Calculated properties

[r2SCAN+rVV10] clean Cu(111) surface, Br atom (bonded to Ti, and to 2 Cu of the surface; one of 2 alike) of intact adsorbed TiBr4, coverage = 1.14/nm2: bromine–titanium bond length = 2.56 Å, bromine–copper bond distance to the surface = 2.67 Å, z coordinate relative to the highest non-hydrogen atom of the slab without adsorbate = 2.4 Å